DFT (r2SCAN) gives a Zn atom (bonded to 4 O; 3.50 Å from the defect) at interstitial H (charge -1; as H on metal; nearest metals Ga at 1.6 Å, Zn at 2.0 Å, Ga at 2.6 Å, Zn at 3.1 Å and In at 3.2 Å) in amorphous InGaZnO4 of low density (5.53 g/cm³) (remark: such values missed their lab check; a learned potential made the glass; usually not the lowest form at this charge) a C_Q (e²qQ/h) of ⁶⁷Zn of 26.5 MHz and an asymmetry parameter of the nuclear quadrupole interaction of 0.63.